- a-HfO2 (6.7 OH/nm²), surface Hf atom (bonded to 5 O, and to O of the adsorbate; 2.4 Å below the adsorbate-free surface's top heavy atom) beside intact adsorbed CF3COOH, surface concentration Γ = 0.84 nm⁻²: r2SCAN ΔSCF on r2SCAN+rVV10 geometries (remark: its lab check passed, but had no case like this; one small patch, and a learned potential made the glass; at best metastable, as a reacted form is lower; a bond of the surface opens; less sure for a transition metal in a compound) hafnium 4f7/2 core-electron binding energy shift (ΔCEBE) from the same level in the substrate 0.29 eV, Hf 4f7/2 XPS shift due to initial-state effects, measured from the substrate's own peak 0.08 eV, Hf 4f7/2 final-state shift vs. the substrate line 0.21 eV
- elementary step N2* → 2N* on Ir(111) in the presence of 3.9 NH* per nm², 1.03 nm² surface supercell: harmonic transition-state theory on optB88-vdW//rev-vdW-DF2 (remark: the same calculation in rev-vdW-DF2 missed its lab check on clean surfaces' barriers; the layer rearranges into a lower form than its reference; the barrier may be far too high, as the path may not begin at the reactant's lowest pose; counts from the reactant's rearranged layer; the top may be too high, as its layer is in a higher form than the reactant's; the search may have missed a lower arrangement of the layer) log10(kf/s⁻¹) at 200 °C -19.2, log10(kf/s⁻¹) at 300 °C -13.7, log10(kf/s⁻¹) at 400 °C -9.9, common logarithm of the rate constant of the back reaction in s⁻¹ per site, at 300 °C and unit coverages -7.8
- OH-terminated α-cristobalite SiO2(101) with 4.9 single Si-OH groups per nm², band of the torsion of OH bonded to Si (the 3rd highest in wavenumber of 3 such; one mode per cell) at the reacting site after the step O-H* + SiMe2(NMe2)2 → O-SiMe(NMe2)2* + CH4, 1.6 nm² supercell: GGA-PBEsol (remark: such values missed their lab check in r2SCAN+rVV10; the product may have lower forms; less sure, as it couples to atoms that were held) ω_harm 696 cm-1
- the reaction SiBr* + H* → HBr* + Si* on Si-terminated tetragonal MoSi2(112): r2SCAN+rVV10//rev-vdW-DF2 (remark: the same calculation in rev-vdW-DF2 missed its lab check; the surface itself rearranges) transition-state energy relative to the separately adsorbed reactants 1.59 eV
- cleavage of adsorbed CH2C into adsorbed CHC and one H adatom on the Si-terminated (021) face of TiSi2 in the C49 structure (lattice constants ordered a < c < b): RPBE//rev-vdW-DF2 intrinsic activation energy of the surface step, from the adsorbed reactant 0.95 eV
- AlH3(C2H4)⁻(g) → AlH2(C2H4)⁻(g) + H(g): ωB97M-V//ωB97X-D3(BJ) (remark: not checked against measurements) D(0 K) 2.11 eV
- BaMgSi (P4/nmm), r2SCAN structure: HSE (remark: its Fermi surface is small, so slight doping could change this greatly) average Fermi velocity 4.85 ×10⁵ m/s
- amorphous In-Ga-Zn oxide (In:Ga:Zn = 1:3:2), O atom (bonded to 1 In, 1 Ga and 1 Zn at 1.85 to 2.11 Å), defect-free, quenched sample 2: r²SCAN (remark: such values missed their lab check; a learned potential made the glass) nuclear quadrupole coupling constant C_Q of ¹⁷O 4.90 MHz, ηQ 0.62
- reaction Al(Me-amd)(CH3)2* → Al(CH3)2* + Me-amd* on Al-terminated RuAl(100), Me-amd: N,N'-dimethylacetamidinate: rev-vdW-DF2 (remark: this method puts whole depositions too far uphill) reaction energy for separately adsorbed reactants and products 0.22 eV
- dissociative electron ionisation of an isolated SnCl3(NH2) molecule giving neutral SnCl2(NH2), Cl⁺ and 2 outgoing electrons: r2SCAN-D4//ωB97X-D3(BJ) (remark: not checked against measurements) thermodynamic threshold energy at 0 K 16.50 eV
- CrB-type ZrSi: optB88-vdW//rev-vdW-DF2 (remark: not checked against measurements) harmonic ΔG of formation at 200 °C -0.839 eV/atom, harmonic ΔG of formation at 300 °C -0.833 eV/atom, harmonic ΔG of formation at 400 °C -0.828 eV/atom
- Ru2Al3 (I4/mmm), Ru vacancy: RPBE (remark: the same calculation in r2SCAN missed its lab check on diffusion in compounds; uses lower magnetic states in which it wasn't relaxed) basal-plane migration energy 2.30 eV, Ea for diffusion in the a–b plane, formation energy included, stoichiometric material at 300 °C 4.17 eV
- perovskite SrTiO3/CaZrO3 (111) superlattice, 3 and 1 cation planes in turn, stress-free, space group R3, pseudocubic axes a ≤ b ≤ c, single domain at 0 K and fixed strain: LDA (remark: the same calculation in r2SCAN+rVV10 missed its lab check; the cell is polar, so this may be a frozen ferroelectric's response; omits the quantum motion that keeps real SrTiO3 non-polar) mean out-of-plane relative permittivity over a field sweep of ±1 MV cm⁻¹ 63.4, polarization induced by 1 MV/cm (normal to the layers, in the stiffer sense) 4.84 μC/cm², energy density stored at 1 MV/cm (normal to the layers, in the stiffer sense) 2.33 J/cm³, polarization induced by 1 MV/cm (normal to the layers, in the softer sense) 6.20 μC/cm², energy density stored at 1 MV/cm (normal to the layers, in the softer sense) 3.28 J/cm³
- amorphous InGaZnO_x (In/Ga/Zn molar ratio 4/2/3), O atom (bonded to 2 In and 1 Ga; 3.28 Å from the defect) at interstitial H (charge -1; as a hydroxyl; nearest metals Ga at 2.3 Å, Zn at 2.5 Å, Zn at 2.5 Å, Zn at 2.5 Å and Ga at 2.6 Å): r²SCAN (remark: such values missed their lab check; a learned potential made the glass; it may ionize in a larger cell; metals trap two of the electrons, and in HSE06 such forms are almost never as stable as charge +1) nuclear quadrupole coupling constant C_Q of ¹⁷O 3.78 MHz, ηQ 0.85
- second intermediate in the aqueous cleavage of the Hf-O bond of HfF3-OSi(OH)3 (a cluster model of a silicate of Hf) by H3PO4, 3 further explicit waters, etchant at 1 mol/L, a path on which the metal first binds the new group; at this point: with the bond whole and a new group other than water on the metal: ωB97M-V/SMD//B3LYP-D4 Wiberg index of the scissile Hf–O bond to the leaving group 0.68, net atomic charge of the hafnium centre from intrinsic atomic orbitals 1.84 e, IAO-derived partial atomic charge on the O being displaced -0.98 e
- HfZrO4 (Pc), interstitial H next to interstitial O, polar orthorhombic phase, Hf and Zr in alternate (001) planes, charge +1, at a 3-fold site of O, C1 symmetry, atom: the defect's H, with 1 O and 1 Hf as neighbours: r²SCAN highest single-atom vibrational wavenumber with all other atoms frozen 3519 cm-1, second-highest vibrational wavenumber from the single-atom partial Hessian (all other atoms frozen) 920 cm-1, Einstein wavenumber along the softest principal axis (all other atoms fixed) 782 cm-1
- gas-phase dissociative ionization e⁻ + InH3(NMe3) → InH2(NMe3) + H⁺ + 2 e⁻: r2SCAN-D4//ωB97X-D3(BJ) (remark: not checked against measurements) thermodynamic threshold energy at 0 K 16.67 eV
- reaction in which Cl2 oxidizes the Si-Si bond of the silicon model cluster Si(SiH3)F2-SiH3 in water, stepwise oxidative pathway, 1 M etchant, 3 added explicit waters: DLPNO-CCSD(T)/CBS//B3LYP-D4 plus ωB97M-V/SMD solvation (remark: this method missed its lab check; the change with temperature is unreliable) per-bond log10 TST rate (rate in s⁻¹) for 1 M etchant at T = 80 °C -0.9
- Cu (Fm-3m), cleavage through a sheet of Ir on Cu sites in the (111) plane, 4.52 Ir per nm² or 1 per 4 primitive cells of the plane, neutral cell, cut between atomic planes 2.06 Å apart: r2SCAN+rVV10 on r2SCAN geometries (remark: not checked against measurements) relaxed work of separation W_sep (both surfaces combined) 3.96 J/m^2
- amorphous InGaZnO4 (a-InGaZnO4), O atom (bonded to 1 In, 1 Ga and 2 Zn at 1.85 to 2.22 Å), undefected host, quenched structure no. 6: r2SCAN with semicore states (remark: such values missed their lab check; a learned potential made the glass) nuclear quadrupole coupling constant C_Q of ¹⁷O 2.72 MHz
- diamond cubic Si (Fd-3m), C in an interstitial position, charge -1, spin 1/2, about Cs symmetry, nucleus: Si with 4 Si at 2.33 to 2.36 Å, 5.49 Å from the atom with the most spin, mean of 2 alike: r2SCAN on HSE06 geometries (remark: the isotropic part lacks core polarization) ²⁹Si isotropic hyperfine coupling constant -20.5 MHz, ²⁹Si anisotropic hyperfine parameter b (with A∥ = a + 2b) -0.79 MHz
- clean (110) surface of tungsten, reaction HfI4 → HfI3* + I* at a full inhibitor layer of butanethiol (bound by BuSH → C4H9* + S* + ½ H2; 2.7 per nm²), 1.48 nm² surface unit cell: r2SCAN+rVV10 (remark: not checked against measurements; the inhibitors move aside, over an unknown barrier) reaction energy from the separated reactants to the adsorbed products -1.46 eV
- amorphous ZrO2, one H2 molecule, at one cell's bottleneck, in a ring of 4 Zr and 4 O atoms, centred 1.66 Å from the nearest atom of the undisturbed glass, closest contact H to O 1.57 Å, at the transition state: r2SCAN+rVV10 (remark: a learned potential made the glass; for the intact gas, which may also react with the glass) highest harmonic frequency of the guest (host atoms fixed) 3870 cm-1, 2nd highest harmonic normal-mode frequency of the gas species with the glass network fixed 1410 cm-1, 3rd highest guest harmonic frequency in the frozen-host approximation 980 cm-1, harmonic wavenumber ν̃ of the 4th highest guest mode in a rigid glass matrix 860 cm-1, harmonic wavenumber ν̃ of the 5th highest guest mode in a rigid glass matrix 510 cm-1
- NH3* + I* → NH2* + HI* on Si-terminated CoSi2(111): RPBE//rev-vdW-DF2 transition-state energy relative to the separately adsorbed reactants 1.44 eV
- bare Mo(110), ordered monolayer of the phosphonic acid C8H19O3P (R-PO(OH)2 → RPO3H* + ½ H2, R = octyl), 3.58 molecules per nm², 1 per cell: BEEF-vdW on rev-vdW-DF2 geometries (remark: not checked against measurements) monolayer formation energy per molecule from the uncoated substrate and the vapor (negative values favorable) -2.80 eV, work function Φ of the uncoated substrate 4.79 eV
- the aqueous cleavage of the Si-Si bond of Si(BH3⁻)(SiH3)(OH)-SiH3 (a cluster model of silicon with boron) by water, 3 further explicit waters, in pure water, direct path with no adduct: DLPNO-CCSD(T)/CBS//B3LYP-D4 plus ωB97M-V/SMD solvation (remark: this method missed its lab check) overall free-energy barrier ΔG‡ (25 °C, largest climb from the reactants or any earlier minimum) 124.7 kJ mol⁻¹, log10(k_Eyring/s⁻¹) per bond at 25 °C in pure water -9.0
- O dangling bond (back-bonded to two Al atoms) with added H near the amorphous Al2O3/monolayer MoS2 interface, 2.0 Å into the a-Al2O3 from interface 2: HISS (remark: one site in one model; a lower structure may be missing; a lower state of another sort isn't counted; not checked against measurements) passivation reaction energy (negative if exothermic) exchanging atoms with H2 molecules (Fermi level at mid-gap of monolayer MoS2) -2.54 eV
- dissociative electron attachment to gas-phase SiH2I yielding I⁻ and SiH2: B2GP-PLYP-D3(BJ)//ωB97X-D3(BJ) (remark: not checked against measurements) thermodynamic threshold energy at 0 K -0.57 eV
- ordered ZnSe0.25S0.75 (P-43m), As incorporated on the Se sublattice, ordered phase of the alloy, optimal growth conditions for incorporation, chemical potentials of -0.22 eV (As) and -1.48 eV (Se) relative to their elemental references: r2SCAN with HSE06 band edges + a polaron self-interaction correction (remark: not checked against measurements) E_f(q = 0, EF = E_VBM) 1.14 eV
- YNi4B (P6/mmm), (0001) top surface, current in that plane and perpendicular to [11-20], single crystal with fully diffuse surfaces: r2SCAN + a Boltzmann size-effect model (remark: not checked against measurements; its bulk resistivity comes from a calculation that missed its lab check) thin-film resistivity at 295 K and 5 nm thickness 45.0 uOhm cm, thin-film resistivity at 295 K and 10 nm thickness 37.2 uOhm cm, thin-film resistivity at 295 K and 20 nm thickness 32.9 uOhm cm
- bare Ru(0001), reaction Hf(NMe2)4 → C8H23HfN4* + H* (by C-H scission; Hf(NMe2)4 = tetrakis(dimethylamido)hafnium) at a full inhibitor layer of HCOOH (bound by HCOOH → CHO2* + ½ H2; 7.6 per nm²), less one molecule per cell,, 1.57 nm² cell, gas at 10 Pa: transition-state theory on r2SCAN+rVV10 (remark: not checked against measurements; assumes that the H is carried off; the inhibitors move aside, over an unknown barrier; with estimated vibrations) base-10 logarithm of the per-site net rate in s⁻¹ at 150 °C, assuming no competing reactions 0.1, base-10 logarithm of the per-site net rate in s⁻¹ at 250 °C, assuming no competing reactions -1.2, base-10 logarithm of the per-site net rate in s⁻¹ at 350 °C, assuming no competing reactions -2.1
- gaseous SeO2F2, name: difluorodioxoselenium: binary-encounter-Bethe (BEB) theory on Hartree-Fock orbitals with an ωB97M-V threshold (remark: not checked against measurements) kiz (Maxwellian, Te = 2 eV) 1.7e-17 m³/s, kiz (Maxwellian, Te = 3 eV) 2.7e-16 m³/s, kiz (Maxwellian, Te = 5 eV) 3.1e-15 m³/s, kiz (Maxwellian, Te = 10 eV) 2.6e-14 m³/s